Calculated properties

- WO3 (space group Pm-3m): PET-OMat-S (machine-learned potential) (remark: doubtful) total energy with respect to the P21/c structure -0.27 meV/atom